Calculated properties

When gaseous HOF (name: hypofluorous acid) is calculated with ωB97M-V//ωB97X-D3(BJ), the O 2p share of the extra electron's orbital in the fragmented anion is 52 %, the F 2p share of the extra electron's orbital in the fragmented anion is 47 % and the root-mean-square radius of the extra electron's orbital in the fragmented anion is 1.5 Å.